DFT results

monoclinic Ag3In(100) slab (C2/m, monoclinic), 10.1 Å film / PBE / surface energy: 0.54 J/m²
monoclinic Al2Cu3(001) slab (C2/m, monoclinic), 4.3 Å film / PBEsol / density of states within about 0.2 eV of the Fermi level: 0.441 states/eV per atom
orthorhombic As2Ga3InN2 (Amm2, orthorhombic) / PBE / density of states within about 0.4 eV of the Fermi level: 0.152 states/eV per atom
trigonal AlBNP(11-20) slab (P3m1, trigonal), 7.9 Å film / PBE / calculated band gap: 1.71 eV
tetragonal InN3Sc2 (P4/mmm, tetragonal) / LDA / calculated band gap: 0.18 eV
cubic Ba2O6TiZr (Fm-3m, cubic), Ti-site Nb (Nb_Ti), 1 in 4 / r2SCAN+D3(BJ) (remark: doubtful) / net spin moment of the cell: 0.333 μB / largest spin moment on one atom: 0.064 μB
cubic W (Im-3m, cubic), neutral C at an interstitial site (C_i), 32-atom cell / PBE / density of states within about 0.4 eV of the Fermi level: 0.509 states/eV per atom
trigonal Mg6S2Se3Te (P3m1, trigonal) / PBE0@PBE / calculated widest gap near the Fermi level: 2.928 eV / calculated gap between filled and empty levels: 2.928 eV
hexagonal Nb3Te4(0001) slab (P63/m, hexagonal), 7.2 Å film / r2SCAN+rVV10 / density of states within about 0.2 eV of the Fermi level: 0.533 states/eV per atom
GaSe, Pb substituting for Ga in a sheet, under +2% of biaxial strain in its plane, 1 in 18 / PBEsol / substitution energy: 1.59 eV
triclinic AlGaO3 (P-1, triclinic) / PBEsol / lattice constant a: 3.000 Å / lattice constant b: 5.718 Å / lattice constant c: 6.237 Å
Cl2CrO2V, ultrathin sheet / PBE / net moment: 0.83 μB per atom
MoSTe3W, ultrathin sheet / PBE / mean distance to the nearest neighbour: 2.603 Å / height between the outermost atoms: 3.816 Å / lattice constant a: 3.387 Å / lattice constant b: 6.305 Å / mean distance from Te to its 3 nearest neighbours: 2.808 Å / mean distance from S to its 3 nearest neighbours: 2.406 Å
tetragonal ordered Hf0.25Zr0.75O2 (I-42m, tetragonal), Zr-site Ta (Ta_Zr) (site 1 of 2), 1 in 12 / r²SCAN / lattice constant a: 5.083 Å / lattice constant c: 10.42 Å / mean distance from the doped site to its 4 nearest neighbours: 1.999 Å / change in volume per atom: -0.258 %
orthorhombic Mo2Si6W (C222, orthorhombic), neutral Mo on the W site (Mo_W), 36-atom cell, from the pure elements / rev-vdW-DF2 (remark: doubtful: it includes the strain energy of another functional's geometry) / defect formation energy: -0.59 eV
monoclinic Al3InN6Sc2 (Cm, monoclinic) / PBE / calculated band gap: 1.67 eV